With r²SCAN, we obtain for CaAs2O6 [P-31m] a frequency of the strongest Raman-active phonon of 746 cm-1, a percentage share of the strongest Raman line in the spectrum's area of 81, a Raman scattering efficiency S of the strongest mode of 230 ×10⁻⁹ per cm per sr, a total Raman scattering efficiency of 280 ×10⁻⁹ per cm per sr and an average electronic dielectric constant of 3.35.

Calculations on SeS [C2] with r2SCAN+rVV10 and r2SCAN yield a frequency of the strongest Raman-active phonon of 244 cm-1, a percentage share of the strongest Raman line in the spectrum's area of 35, a Raman scattering efficiency S of the strongest mode of 15000 ×10⁻⁹ per cm per sr, a total Raman scattering efficiency of 42000 ×10⁻⁹ per cm per sr and an average electronic dielectric constant of 6.64.

With r²SCAN, we obtain for Bi2MgO4 [C2/m] a frequency of the strongest Raman-active phonon of 138 cm-1, a percentage share of the strongest Raman line in the spectrum's area of 23, a Raman scattering efficiency S of the strongest mode of 520 ×10⁻⁹ per cm per sr, a total Raman scattering efficiency of 2300 ×10⁻⁹ per cm per sr and an average electronic dielectric constant of 4.85.

With r²SCAN, we obtain for V2WO8 [Cm] a frequency of the strongest Raman-active phonon of 131 cm-1, a percentage share of the strongest Raman line in the spectrum's area of 44, a Raman scattering efficiency S of the strongest mode of 3900 ×10⁻⁹ per cm per sr, a total Raman scattering efficiency of 9000 ×10⁻⁹ per cm per sr and an average electronic dielectric constant of 5.38.